ωB97M-V//ωB97X-D3(BJ) predicts that gaseous TiCp(NMe2) (name: (cyclopentadienyl)(dimethylamido)titanium) has a change in the cation's energy on relaxing from the neutral's geometry (the cation is rearranged) of -0.30 eV.
ωB97M-V//ωB97X-D3(BJ) predicts that gaseous SeO2Br2 (name: dibromodioxoselenium) (remark: the ion is at best metastable) has a change in the cation's energy on relaxing from the neutral's geometry of -0.68 eV.